Simulation summary

When Nb6SnIr (Pm-3) is calculated with PBEsol, the mean density of states in a window of roughly ±0.4 eV centred on E_F is 1.032 states/eV per atom, the Hill shear modulus is 85.39 GPa, the isotropic Young's modulus in the Voigt–Reuss–Hill (VRH) scheme is 224.9 GPa, the Γ-point frequency of the computational cell's topmost phonon branch is 250.5 cm^-1, the Hill-averaged Poisson ratio is 0.317 and the speed of sound (longitudinal, polycrystalline) is 5.537 km/s.
We ran rVV10 on ordered SnPtS₂Te₁.₅Se₀.₅ (Cm, #8) and found that its mean density of states in a window of roughly ±0.4 eV centred on E_F is 0.249 states/eV per atom, its Hill shear modulus is 19.83 GPa, its isotropic Young's modulus in the Voigt–Reuss–Hill (VRH) scheme is 50.41 GPa, its Γ-point frequency of the computational cell's topmost phonon branch is 280.6 cm^-1, its alloy formation enthalpy from the P2/m parent compounds SnPtS₂Te₂ and SnPtS₂Se₂ is 3.585 meV per atom and its Hill-averaged Poisson ratio is 0.271.
When Cu₂RuTi₆Zn₃ (Cmmm, #65) is calculated with r²SCAN, the mean density of states in a window of roughly ±0.4 eV centred on E_F is 0.826 states/eV per atom, the Γ-point frequency of the computational cell's topmost phonon branch is 284.0 cm^-1 and the alloy formation enthalpy from the P4/mmm parent compounds Ti₂RuZn and Ti₂CuZn is 16.04 meV per atom.
We ran r²SCAN on AlC₃Cr₆Ga₂ (C2/m, #12) (remark: doubtful) and found that its mean density of states in a window of roughly ±0.4 eV centred on E_F is 0.639 states/eV per atom, its spin polarisation of the electronic states near the Fermi level is 15.61 %, its Γ-point frequency of the computational cell's topmost phonon branch is 675.1 cm^-1, its largest local magnetic moment (spin contribution) is 2.011 Bohr magnetons and its alloy formation enthalpy from the R3̄m parent compounds Cr₂AlC and Cr₂GaC is 7.399 meV per atom.
When TaPd (P4/nmm) is calculated with r2SCAN+rVV10, the mean density of states in a window of roughly ±0.4 eV centred on E_F is 0.559 states/eV per atom.
We ran r²SCAN on Rh₃W (P6₃/mmc, #194) and found that its mean density of states in a window of roughly ±0.4 eV centred on E_F is 0.684 states/eV per atom and its Γ-point frequency of the computational cell's topmost phonon branch is 250.9 cm^-1.
We ran HSE06 on OPt₂STe₂ (Cm, #8) and found that its mean density of states in a window of roughly ±0.4 eV centred on E_F is 0.181 states/eV per atom.
When Gd₃OZr (P4̄m2, #115) (uniaxial strain ∥ [001]: -4.5%, transverse dimensions constant) is calculated with PBEsol, the mean density of states in a window of roughly ±0.4 eV centred on E_F is 0.992 states/eV per atom, the Γ-point frequency of the computational cell's topmost phonon branch is 487.1 cm^-1, the largest local magnetic moment (spin contribution) is 6.946 Bohr magnetons, the E_strain is 19.04 meV per atom and the longitudinal stress in uniaxial tension (+) or compression (−) is -6.724 GPa.
When Co₃Ni₂PdPt₆ (P1̄, #2) is calculated with LDA, the mean density of states in a window of roughly ±0.4 eV centred on E_F is 1.326 states/eV per atom, the spin polarisation of the electronic states near the Fermi level is -54.39 % and the largest local magnetic moment (spin contribution) is 1.876 Bohr magnetons.
We ran r2SCAN-L on AgMg₂Sc (P4/mmm, #123) and found that its mean density of states in a window of roughly ±0.4 eV centred on E_F is 0.718 states/eV per atom.
When AgCuZn2 (Pmmn) is calculated with r2SCAN+SOC, the mean density of states in a window of roughly ±0.4 eV centred on E_F is 0.277 states/eV per atom.
We ran OFR2 on SrPtGe3 (Fmm2) and found that its mean density of states in a window of roughly ±0.4 eV centred on E_F is 0.316 states/eV per atom.
We ran LDA on Pt₃S₄Se₂SnTe₂ (Cm, #8) and found that its mean density of states in a window of roughly ±0.4 eV centred on E_F is 0.174 states/eV per atom.
We ran WC on Al₂Co₂LaPt (Cccm, #66) and found that its mean density of states in a window of roughly ±0.4 eV centred on E_F is 0.831 states/eV per atom.
When C₉SiSn₂ (P3m1, #156) is calculated with HSE06 (remark: doubtful: this method may have relaxed the cell to another structure than the given one), the mean density of states in a window of roughly ±0.4 eV centred on E_F is 0.114 states/eV per atom.
We ran vdW-DF-cx on HfPtTe₆Zr (Cm, #8) and found that its mean density of states in a window of roughly ±0.4 eV centred on E_F is 0.317 states/eV per atom.
When Ag₂Ga₂PdPt₃ (I4mm, #107) is calculated with r²SCAN, the mean density of states in a window of roughly ±0.4 eV centred on E_F is 0.246 states/eV per atom, the Γ-point frequency of the computational cell's topmost phonon branch is 224.5 cm^-1 and the alloy formation enthalpy from the P4/mmm parent compounds Pt₂AgGa and Pd₂AgGa is -5.486 meV per atom.
We ran PBEsol on Ca₂IrPtZn (Cm, #8) and found that its mean density of states in a window of roughly ±0.4 eV centred on E_F is 0.378 states/eV per atom and its Γ-point frequency of the computational cell's topmost phonon branch is 239.9 cm^-1.
We ran PBEsol on CaNRh (P4/mmm, #123) and found that its mean density of states in a window of roughly ±0.4 eV centred on E_F is 0.469 states/eV per atom.
We ran PBEsol on N₆NbTiZr₄ (P4mm, #99) and found that its mean density of states in a window of roughly ±0.4 eV centred on E_F is 0.367 states/eV per atom, its Hill shear modulus is 162.3 GPa, its isotropic Young's modulus in the Voigt–Reuss–Hill (VRH) scheme is 407.5 GPa, its C11 is 496.8 GPa, its C12 is 236.7 GPa and its C13 is 112.6 GPa.
When Ca₄FeN₂NiPt₂ (I4/mmm, #139) is calculated with MS-PBEl, the mean density of states in a window of roughly ±0.4 eV centred on E_F is 0.290 states/eV per atom, the spin polarisation of the electronic states near the Fermi level is 34.28 % and the largest local magnetic moment (spin contribution) is 2.279 Bohr magnetons.
We ran BEEF-vdW on AuPd (Cm, #8) and found that its mean density of states in a window of roughly ±0.4 eV centred on E_F is 0.998 states/eV per atom.
When AlCu₂Mg₈Zn (P422, #89) is calculated with MS-PBEl, the mean density of states in a window of roughly ±0.4 eV centred on E_F is 0.364 states/eV per atom.
When CuNTi₂Zr (P4/mmm, #123) is calculated with rev-vdW-DF2, the mean density of states in a window of roughly ±0.4 eV centred on E_F is 0.790 states/eV per atom.